Calculated properties

## KLaZr2O6 (Amm2, orthorhombic)
DFT-PBE results
remark: doubtful
mean electron mass: 0.83 electron masses

## Pb2NiWO6 (Fm-3m, cubic)
DFT-PBEsol results
remark: doubtful
mean electron mass: 0.69 electron masses

## ordered LiTa0.5Nb0.5O3 (R3, rhombohedral), at 7.5 GPa
DFT-PBE results
remark: doubtful
mean electron mass: 3.49 electron masses

## YSc2In3N6 (C2/m), +1% biaxial strain in the (010) plane
DFT-PBE results
remark: doubtful
mean electron mass: 0.21 electron masses

## TiSi4C5 (R3m), -1% biaxial strain in the (0001) plane
DFT-PBE results
mean electron mass: 0.99 electron masses

## Sr2ScNbO6 (Pmm2, orthorhombic)
WC results
mean electron mass: 0.96 electron masses

## NaLaTi2O6 (Amm2, orthorhombic), -1.2% biaxial strain in the (010) plane
DFT-PBE results
remark: doubtful
mean electron mass: 0.58 electron masses

## Li4ZrCO6 (C2, monoclinic)
DFT-r2SCAN results
mean electron mass: 1.51 electron masses

## wurtzite BP
DFT-PBEsol results
mean electron mass: 0.34 electron masses
measured: BP (zincblende, F-43m): electron mass = 0.67 m_e (300 K)

## ordered SnS1.75Se0.25 (R3m, rhombohedral)
BLYP results
mean electron mass: 0.48 electron masses

## ordered MoS1.5Te0.5 (Imm2, orthorhombic)
DFT (LDA) results
mean electron mass: 0.62 electron masses

## AlTaO4 (P-4m2, tetragonal)
AM05 results
remark: doubtful
mean electron mass: 0.80 electron masses

## InB2N3 (Fmm2), on the lattice of GaB2N3
r2SCAN+rVV10 results
mean electron mass: 0.40 electron masses

## AlB2N3 (C2/m, monoclinic)
r2SCAN+rVV10 results
mean electron mass: 0.47 electron masses

## K3SbTe4 (I-43m, cubic)
SCAN results
mean electron mass: 0.42 electron masses

## iridarsenite (IrAs2) (P21/c)
DFT (LDA) results
mean electron mass: 0.40 electron masses

## YInSi2O7 (C2, monoclinic)
DFT-r2SCAN results
mean electron mass: 0.48 electron masses

## YBi2O4Cl (P4/mmm, tetragonal), +2.25% uniaxial strain along [001], other dimensions held
DFT-PBEsol results
mean electron mass: 0.24 electron masses

## LaYAl2O6 (I-42m, tetragonal), -2.4% uniaxial strain along [100]
DFT (LDA) results
mean electron mass: 0.63 electron masses

## SiO2 (Cmcm, orthorhombic), +0.5% biaxial strain in the (100) plane
DFT-r2SCAN results
mean electron mass: 0.63 electron masses
measured: SiO2 (amorphous): electron mass = 0.5 m_e (film, tunnelling effective mass, thermally grown thin oxide, Fowler-Nordheim tunnelling)

## SiC (P-6m2), -1% uniaxial strain along [1-100]
DFT-PBEsol results
mean electron mass: 0.40 electron masses
measured: unstrained SiC (alpha, wurtzite, P63mc): electron mass = 0.6 m_e (300 K)

## HfTiSn2O8 (P3m1)
DFT-PBEsol results
mean electron mass: 5.42 electron masses

## Pb2TiSnO6 (P4/mmm)
DFT-PBE results
remark: doubtful
mean electron mass: 0.73 electron masses

## LaSb3O8 (Cm, monoclinic)
DFT (LDA) results
mean electron mass: 1.48 electron masses